Calculated properties

Compound & System & Functional & Remark & Theoretical mean energy of the majority-spin V d level in the gap (above the valence band edge) [eV] & Theoretical bottom of the majority-spin V d level in the gap (above the valence band edge) [eV] & Theoretical top of the majority-spin V d level in the gap (above the valence band edge) [eV] & Filling of the majority-spin V d level in the gap [%] & Share on V of the majority-spin V d level in the gap [%] \\
\hline
V-doped Si$_{3}$Ge (P-4m2, 2.08% of Si sites substituted, 7.5×10²⁰ cm⁻³) & ordered alloy, periodic array of neutral dopants, site beside 2 Si and 2 Ge, at the undoped r2SCAN lattice, site symmetry mm2, no spin-orbit coupling & TASK on r2SCAN geometries & not checked against measurements; another form is close in energy, and other methods may prefer it & 0.15 & 0.05 & 0.22 & 7.0 & 85 \\